Calculations on Al₆Co₄NiRh (#44) with DFT (r2SCAN) (remark: doubtful: the average over energy may be far from the value at the Fermi level itself, and can even change the other way) yield a density of states within about 0.4 eV of the Fermi energy of 0.341 states/eV per atom. Calculations on AgAl₃Ta₂ (#194) with DFT-LDA yield a density of states within about 0.4 eV of the Fermi energy of 0.310 states/eV per atom. Calculations on a neutral vacant Hf site in HfMoNiTi (#216) (32 atoms per supercell) with DFT (PBEsol) yield a density of states within about 0.4 eV of the Fermi energy of 0.807 states/eV per atom. Calculations on Al₂Pd (#225) with OFR2 (remark: doubtful) yield a density of states within about 0.4 eV of the Fermi energy of 0.351 states/eV per atom. Calculations on Ba₂NaO₉Ta₃ (#164) with TASK yield a density of states within about 0.4 eV of the Fermi energy of 0.191 states/eV per atom. Calculations on a neutral Cu-on-Ga antisite (3-fold site) in Zr2Cu2Ga3 (P21/m) (28-atom cell) with r²SCAN+D3(BJ)-ATM yield a density of states within about 0.4 eV of the Fermi energy of 0.471 states/eV per atom. With r²SCAN+D3(BJ), we obtain for a neutral Hf interstitial in HfWTi2O8 (C2) (36-atom cell) a density of states within about 0.4 eV of the Fermi energy of 0.238 states/eV per atom, a spin polarization ratio near the Fermi energy of 54.90 %, a net spin magnetic moment per cell of 3.97 μ_B and a largest on-site spin moment of 0.580 μ_B. With DFT (r2SCAN), we obtain for Pb substituting for Sn (site 1 of 3) in Zn3Al2Sn3N8 (Pm) (1 in 6) a density of states within about 0.4 eV of the Fermi energy of 0.134 states/eV per atom. Calculations on a neutral Zr vacancy in HfZrN2 (Pmmn) (32-atom cell) with hybrid DFT (HSE06) yield a density of states within about 0.4 eV of the Fermi energy of 0.216 states/eV per atom. Calculations on MgO₁₀V₄ (#38) with DFT (PBEsol) yield a density of states within about 0.4 eV of the Fermi energy of 0.231 states/eV per atom, a spin polarization ratio near the Fermi energy of 83.08 % and a largest on-site spin moment of 0.530 μ_B. Calculations on a neutral Ti antisite on the Co site in Al₂CoTi₂ (#107) (25 atoms per supercell) with hybrid DFT (HSE06) yield a density of states within about 0.4 eV of the Fermi energy of 0.530 states/eV per atom. With r²SCAN-L, we obtain for AgAu₆In₂Sb (#8) a density of states within about 0.4 eV of the Fermi energy of 0.297 states/eV per atom. Calculations on θ-Al₂Cu with MS2 yield a density of states within about 0.4 eV of the Fermi energy of 0.335 states/eV per atom. With HISS, we obtain for a neutral Ru vacancy (site 3 of 3) in Ru5Al6 (C2/m) (33-atom cell) a density of states within about 0.4 eV of the Fermi energy of 0.307 states/eV per atom. Calculations on Mg2LaPt2 (P4/mmm) with DFT (r2SCAN) yield a density of states within about 0.4 eV of the Fermi energy of 0.500 states/eV per atom. With TM, we obtain for a neutral vacant Sc site (site 1 of 3) in O₆Sc₃Zr (#11) (40 atoms per supercell) a density of states within about 0.4 eV of the Fermi energy of 0.059 states/eV per atom.